Calculated properties

Within PET-OMat-S+D3(BJ) (machine-learned potential), Br2CdCl4RbSb (C2) is found to have an incompressibility of 15 GPa.

Br4Cs3Fr3H2 (C2/m) was studied in hybrid DFT (HSE06), where its theoretical E_g equals 3.73 eV.